{"formula": "diamond(100)-(2×1), with one H on each dimer atom", "case": "etch step (*C)2(*CH)CH + HCl(g) → (*C)(*CH)CHCl + *CH (HCl breaking the C-C back bond), 1.01 nm² cell", "xc": "HSE06-D3(BJ)//r2SCAN+rVV10 with a CCSD(T) cluster correction", "remark": "not checked against measurements", "energy change on adsorption of the intact reactant (negative if bound) [eV]": -0.14, "E_rxn (product minus isolated reactants) [eV]": 3.44}
{"formula": "GeO2 (amorphous)", "case": "one H2O molecule, at one cell's bottleneck, in a ring of 9 Ge and 9 O atoms, centred 2.26 Å from the nearest atom of the undisturbed glass, closest contact H to O 1.86 Å", "xc": "r2SCAN on r2SCAN+rVV10 geometries", "remark": "not checked against measurements; a learned potential made the glass; a lower path may be missing", "energy barrier for permeation from the gas phase to the highest saddle point on the most favourable path through the glass [eV]": 0.04, "diffusion barrier (highest point on the lowest-barrier path through the glass, relative to the lowest-energy site) [eV]": 0.77}
{"formula": "Si0.5Ge0.5(100)-(2×1):H (one H per dimer atom)", "case": "etch step (*Ge)SiH3 + *Ge-H → *Ge + *Ge + SiH4(g) (SiH4 leaving, with a neighbour's H; once the site has reacted with 2 H2), at the Si that starts bonded to H at 1.48, H at 1.48, H at 1.49 and Ge at 2.39 Å, whose 2.39 Å bond breaks, 1.22 nm² cell", "xc": "rev-vdW-DF2//r2SCAN+rVV10", "remark": "r2SCAN+rVV10 missed its lab check on barriers; one random arrangement of the alloy", "kinetic barrier [eV]": 1.24}
{"formula": "bare (010) β-Ga2O3", "case": "surface Ga atom (bonded to 3 O, and to O of the adsorbate; 0.4 Å below the adsorbate-free surface's top heavy atom) beside intact adsorbed HCOOH, coverage 0.73 per nm²", "xc": "r2SCAN ΔSCF on r2SCAN+rVV10 geometries", "remark": "its lab check passed, but had no case like this; the surface is metastable, as it has a lower form; its calibration, in a metal, may not carry over; at best metastable, as a reacted form is lower; a bond of the surface opens", "EB(Ga 2p3/2) (adsorbate-free surface E_vac = 0, calibrated to one experimental line) [eV]": 1123.36}
{"formula": "Al2Pt", "sg": "No. 225", "case": "Be-on-Pt substitution (BePt)", "xc": "r2SCAN meta-GGA", "magnetic moment on the Be atom [Bohr magnetons]": 0, "relaxation volume [Å3]": -6.6, "d_min(Be-Al) [Å]": 2.48}
{"formula": "Ge adatom on W(100)", "xc": "transition-state theory on RPBE with r2SCAN+rVV10's prefactor", "remark": "the same calculation in r2SCAN+rVV10 missed its lab check on barriers", "hopping rate per path in the easiest direction at 25 °C [s⁻¹]": 4.1e-13, "hopping rate per path in the easiest direction at 100 °C [s⁻¹]": 4.6e-08, "hopping rate per path in the easiest direction at 250 °C [s⁻¹]": 0.027, "hopping rate per path in the easiest direction at 400 °C [s⁻¹]": 42}
{"formula": "NbC", "sg": "No. 225", "case": "Mn diffusion via vacancies, on C's site, paired with a vacancy of C", "xc": "PBEsol on r2SCAN geometries", "remark": "not checked against measurements; the ideal crystal is unstable in this method; activation energies built on it missed their lab check", "activation energy for migration in three dimensions [eV]": 2.13, "highest saddle-point energy for solute jumps, relative to the most stable solute–vacancy pair [eV]": 0.99}
{"formula": "amorphous InZnO_x (In/Zn = 5/1)", "case": "O atom (neighbours Zn at 2.04 Å (which has 4 O), In at 2.07 Å (5 O), In at 2.16 Å (6 O), In at 2.52 Å (6 O); 2.38 Å from the defect) at an O vacancy (charge +2; the missing O was bonded to 4 In; nearest metals In at 2.4 Å, In at 2.4 Å, In at 2.5 Å, In at 2.6 Å and Zn at 3.7 Å), 1 eV broadening, energy scale calibrated to ZnO's measured peak", "xc": "LAK with a full core hole on r2SCAN geometries", "remark": "not checked against measurements; a learned potential made the glass", "O K-edge absorption intensity at the top of peak 1 of 4 (as a cross section) [Mb]": 0.90, "O K-edge XAS intensity at the top of peak 2 of 4 (as a cross section) [Mb]": 0.76, "peak absorption cross section σ_peak at the oxygen K edge (3rd peak out of 4) [Mb]": 0.53, "oxygen K-edge X-ray absorption cross section at peak 4 of 4 [Mb]": 0.40}
{"formula": "perovskite SrZrO3 with 1 Mg for Zr and 1 W for Zr in 8 formula units", "case": "lowest arrangement found, stress-free, space group P-1", "xc": "r2SCAN+rVV10", "remark": "not checked against measurements", "effective coordination number (ECoN) of Zr": 6, "maximum displacement d_max of Zr from its ideal site [Å]": 0.00, "mean W–X distance (X = bonded atom) [Å]": 1.927, "shortest W–ligand distance [Å]": 1.890, "effective coordination number (ECoN) of W": 6, "maximum displacement d_max of W from its ideal site [Å]": 0.00}
{"formula": "zinc-blende-phase Al0.67Sc0.33N alloyed with P on 4.17% of the anion sublattice", "case": "stress-free, one quasi-random Al32Sc16P2N46 cell", "xc": "DFT-LDA", "remark": "not checked against measurements", "relative energy with respect to the wurtzite phase [meV per formula unit]": 103.7}
{"formula": "unpassivated GaP(110) surface", "case": "etch step (*Br)2(*PH)GaBr → the surface without it + GaBr3(g) (GaBr3 leaving; once the site has reacted with 3 HBr), 1.25 nm² cell", "xc": "ωB97M-V//r2SCAN+rVV10", "remark": "not checked against measurements", "reaction energy to the separated products [eV]": 1.51}
{"formula": "IrAl(110)/SiO2(0001) coincidence interface (α-quartz, O-terminated), P on Ir site", "case": "one solute atom per 1.27 nm², matched at 10:6 surface cells, rotated by 0°, SiO2 strained by 1.4% and -0.6%", "xc": "RPBE", "remark": "not checked against measurements; an idealized interface, with no sites tried inside the SiO2; the partner has distorted", "E_seg,min (from a substitutional site in bulk IrAl, negative if bound) [eV]": -4.68}
{"formula": "baddeleyite (ZrO2)", "case": "pair made of a Ca-on-Zr substitution and a N-on-O substitution (CaZr–NO), in its lowest form at each charge", "xc": "r2SCAN meta-GGA", "remark": "the supercell may bias an open shell's anisotropy; not checked against measurements", "lowest eigenvalue of the elastic dipole tensor in charge state +1, with the Fermi level at the VBM (positive for lattice expansion) [eV]": 9.3, "intermediate principal value of the force dipole tensor (elastic dipole, positive for dilation of the crystal) in the +1 charge state, EF at the valence band top [eV]": 12.0, "P_max(q = +1, EF = E_VBM), largest eigenvalue of the elastic dipole tensor (positive = expansion) [eV]": 17.0}
{"formula": "bilayer of GaSe-type GaInS2 (S-In-Ga-S from the bottom) on GaSe-type GaInS2 (S-Ga-In-S from the bottom) in AbbA CbbC stacking", "case": "sites lettered from the bottom, anions in capitals", "xc": "rev-vdW-DF2", "remark": "not checked against measurements", "computed VBM–CBM gap [eV]": 1.39}
{"formula": "HF-exposed fluorinated α-Al2O3(0001) (starting surface 15.3 bridging F/nm², HF uptake 4.4 per nm²)", "case": "removal of one surface atom as AlF3(g), 1.37 nm² cell", "xc": "RPBE//r2SCAN+rVV10", "remark": "not checked against measurements; a rebuilt layer, which a real surface needn't reach; an upper bound", "removal energy at the easiest site found, with any ligands taken from the surface [eV]": 1.78}
{"formula": "4H-SiC", "case": "pair made of a Si antisite on the C site and a vanadium-on-Si substitution, 4H polytype, charge 0, Cs but nearly C3v symmetry, atom: the defect's Si, with 3 Si and 1 V as neighbours", "xc": "HSE06 at r2SCAN's lattice", "largest wavenumber from the one-atom partial Hessian (rest of the lattice frozen) [cm-1]": 478}
{"formula": "RuAl", "sg": "Pm-3m", "case": "C-N pair (interstitial C and interstitial N), CsCl type structure, 108-site supercell, 3.02 Å apart, sharing 2 host neighbours, C beside 2 Al and 4 Ru, N beside 2 Al and 4 Ru", "xc": "PBEsol on rescaled r2SCAN geometries", "remark": "not checked against measurements", "Eb (positive if bound) [eV]": -0.143}
{"formula": "α-cristobalite SiO2(101) with 4.9 single silanols per nm²", "case": "band of the Si-Si stretch of Si bonded to three Cl and Si (mixed with the symmetric Si-Cl stretch of Cl bonded to Si; one mode per cell) at the reacting site after the step O-SiMe3* + Si2Cl6 → O-Si(SiCl3)Cl2* + SiMe3Cl (earlier: SiMe3(NMe2) binds at O-H and loses NMe2 as HNMe2; SiCl3 = trichlorosilyl), 1.6 nm² cell", "xc": "r2SCAN+rVV10", "remark": "not checked against measurements; the product may have lower forms", "IR intensity per cell with the field normal to the surface [km/mol]": 9.6}
{"formula": "the gas-phase abstraction Rh(EtCp)(CO)2 + NH2 → Rh(cyclo[C(CH2CH2)CHCHCHCH])(CO)2 + NH3", "xc": "ωB97M-V//ωB97X-D3(BJ)", "Eckart tunneling correction factor for the highest transition state at 100 °C": 10, "Eckart tunneling correction factor for the highest transition state at 200 °C": 4.1, "Eckart tunneling correction factor for the highest transition state at 300 °C": 2.6, "Eckart tunneling correction factor for the highest transition state at 400 °C": 2}
{"formula": "Li on W's site in amorphous W2C", "case": "mean over sites", "xc": "RPBE on r2SCAN geometries", "remark": "not checked against measurements; a learned potential made the glass; only 2 sites gave a value; sites were chosen for an easy hop of the host's atom", "impurity–vacancy binding energy with a neighboring V_W (positive values mean attraction) [eV]": -0.47}
{"formula": "β-ZrF4(-111)", "case": "ligand transfer F* + SiCl2(CH3)2 → Cl* + SiFCl(CH3)2, which hands Cl to a top Zr atom (originally bonded to 6 F), 1.80 nm² cell", "xc": "transition-state theory on ωB97M-V//r2SCAN+rVV10", "remark": "r2SCAN+rVV10 missed its lab check on barriers; the barrier may be largely the molecule's release from another site", "log10 of the rate per empty site in s⁻¹ for gas-phase reactant at 1 Torr crossing the barrier at 150 °C": -4.9, "log10 of the rate per empty site in s⁻¹ for gas-phase reactant at 1 Torr crossing the barrier at 250 °C": -3.9, "log10 of the rate per empty site in s⁻¹ for gas-phase reactant at 1 Torr crossing the barrier at 350 °C": -3.2, "base-10 logarithm of the forward rate constant in s⁻¹ at 150 °C, with the adsorbed state as the initial state": -0.7, "base-10 logarithm of the forward rate constant in s⁻¹ at 250 °C, with the adsorbed state as the initial state": 1.7, "base-10 logarithm of the forward rate constant in s⁻¹ at 350 °C, with the adsorbed state as the initial state": 3.4}
{"formula": "O-vacancy defect near the interface of an amorphous HfO2 film on amorphous SiO2 (model #2)", "case": "0.3 Å into the amorphous HfO2 from interface 1", "xc": "HISS", "remark": "one site in one model; shallow levels aren't counted; a lower structure may be missing", "thermodynamically stable charge state with EF at the valence band maximum of amorphous HfO2 [e]": 2, "charge state of lowest formation energy at the conduction band minimum of amorphous HfO2 [e]": 0.00}
{"formula": "Co", "sg": "Fm-3m", "case": "free-standing 1.84 nm thick (110) film, 15 atomic layers", "xc": "r2SCAN on rescaled PBEsol geometries", "remark": "this method missed its lab check on elements' work functions", "workfunction ϕ [eV]": 4.55}
{"formula": "an extra Ca atom in amorphous HfO2", "case": "charge +2, mean over cells", "xc": "r2SCAN meta-GGA", "remark": "a learned potential made the glass", "Bader atomic charge of Ca at the migration starting point [e]": 1.60, "M_tot (initial state of migration) [Bohr magnetons]": 0.0, "d_min(Ca–X), X = any atom, migration initial state [Å]": 2.25, "strain energy of the glass in the initial state of migration [eV]": 2.35}
{"formula": "amorphous InZnO_x (In/Zn = 1/3)", "case": "O atom (bonded to 2 In and 2 Zn; 2.86 Å from the defect) at interstitial H (charge -1; as H on metal; nearest metals In at 1.8 Å, Zn at 2.5 Å, Zn at 2.6 Å, Zn at 2.7 Å and Zn at 3.2 Å)", "xc": "r2SCAN meta-GGA", "remark": "such values missed their lab check; a learned potential made the glass; usually not the lowest form at this charge", "¹⁷O QCC (C_Q) [MHz]": -2.46, "quadrupolar asymmetry": 0.20}
{"formula": "Pt_Hf in a-Hf41Si11N48", "case": "mean over sites", "xc": "r2SCAN meta-GGA", "remark": "not checked against measurements; a learned potential made the glass; some hops don't start from their lowest state; some hops end in hardly any well; sites were chosen for an easy hop of the host's atom", "migration energy for exchange with a neighbouring Hf vacancy [eV]": 1.39}
{"formula": "reaction Al(Me-amd)(CH3)* → Al(Me-amd)* + CH3* on Al/Cu-terminated θ-CuAl2(101)", "case": "Me-amd: N,N'-dimethylacetamidinate", "xc": "optB88-vdW//rev-vdW-DF2", "remark": "this method puts whole depositions too far uphill", "ΔE_rxn (species adsorbed separately) [eV]": 0.28}
{"formula": "aqueous cleavage of the Si-Si bond of SiH3-SiH3 (a cluster model of silicon) by water", "case": "1 further explicit water, in pure water, direct path with no adduct", "xc": "LC-ωPBE-D3(BJ)/SMD//B3LYP-D4", "remark": "this method missed its lab check; the change with temperature is unreliable", "log10 of the Eyring rate constant per bond (s⁻¹) in pure water at 80 °C": -13.1, "log10 of the Eyring rate constant per bond (s⁻¹) in pure water at 160 °C": -9.4}
{"formula": "amorphous In-Ga-Zn oxide (In:Ga:Zn = 2:1:1)", "case": "Ga atom (bonded to 4 O; 3.37 Å from the defect) at an O vacancy holding one H (charge +1; as H on metal; the missing O was bonded to 3 In and 1 Zn; nearest metals In at 2.0 Å, Zn at 2.0 Å, In at 2.3 Å, In at 2.4 Å and Ga at 3.2 Å)", "xc": "r2SCAN meta-GGA", "remark": "not checked against measurements; a learned potential made the glass; without the cell's charged background, about 0.2 eV higher per unit of positive charge; with the core hole its sign may differ", "Ga 1s BE shift (initial state only) vs. mean Ga BE of the defect-free film [eV]": 0.03, "ΔEB(Ga 1s, initial state) with respect to the same site in the defect-free cell [eV]": 0.04}
{"formula": "HCOOH* → CHOH* + O* on Cp-precovered Ru(10-15) (1.8 Cp/nm²)", "case": "1.69 nm² cell", "xc": "RPBE//rev-vdW-DF2", "remark": "the clean surface was searched harder than the layer; the clean surface's cell may differ in width", "transition-state destabilisation relative to the clean surface, both energies referenced to the gas (positive = less stable) [eV]": 0.12}
{"formula": "single Cu atom adsorbed on a pseudomorphic Ag bilayer on Pt(111)", "xc": "transition-state theory on r2SCAN+rVV10 with PBEsol's prefactor", "remark": "not checked against measurements; the slab's magnetism may be an artefact; the added element's arrangement is assumed; only a scale, as the barrier is under 3 kT", "hopping rate per path in the easiest direction at 25 °C [s⁻¹]": 2.3e+11, "hopping rate per path in the easiest direction at 100 °C [s⁻¹]": 3.5e+11, "hopping rate per path in the easiest direction at 250 °C [s⁻¹]": 5.8e+11, "hopping rate per path in the easiest direction at 400 °C [s⁻¹]": 7.6e+11}
{"formula": "Al0.25Ga0.75N/GaN(0001) with the Al0.25Ga0.75N coherently strained to the substrate", "case": "Al atom (bonded to 4 N at 1.89 to 1.91 Å; 3.9 Å from the defect's centre; 1.6 Å into the Al0.25Ga0.75N from the interface at the Ga face (0001) of GaN) at interstitial H (charge +1; 0.2 Å into the Al0.25Ga0.75N from the interface at the Ga face (0001) of GaN) in a stack", "xc": "r2SCAN ΔSCF on HSE06 geometries", "remark": "atoms' shifts narrowly missed their lab check; one small model of the interface; the alloy is an ordered stand-in; the frozen core made Al's shifts 12% off in test molecules", "Al 2p binding energy shift referenced to the average in the interior of defect-free Al0.25Ga0.75N [eV]": 0.32}